Computed values

In2Ga3As5 (100) (space group C2), film 18.5 angstroms in thickness by HSE06@PBE → conduction band minimum below the vacuum level 3.66 eV
Cs2PdPt2Se4 (space group Fmmm) by DFT (LDA) → formation energy per atom -0.72 eV per atom
SrCaPCl (space group P4/mmm), (110) surface, 6.1 Å film by DFT-HSE06 → E_vac − E_VBM 4.02 eV
15R-zinc monosulfide by DFT (LDA) → calculated minimum vertical band gap 1.755 eV; vs observed: ZnS (zinc-blende, F-43m): band gap = 3.67 eV (298 K, direct, optical absorption)